{"compound": "AlRe/a-HfO2 gate stack", "method": "r2SCAN with HSE06 band edges", "remark": "a learned potential made the glass; doubtful", "p-type Schottky barrier [eV]": 4.46}
{"compound": "Ba3 Mo2 O9", "space_group": "R-3c", "method": "DFT-r2SCAN", "calculated minimum direct energy gap [eV]": 3.18}
{"compound": "trigonal calcium iodide (0001)/rhombohedral lanthanum aluminate (01-12) stack", "method": "r2SCAN+rVV10", "shortest nearest-neighbor distance across the interface [Å]": 3.15}
{"compound": "Fm-3m TiN(100) on Cmcm BaZnOS(010)", "method": "r2SCAN+rVV10", "shortest nearest-neighbor distance across the interface [Å]": 2.66, "interfacial dipole shift [eV]": -0.304}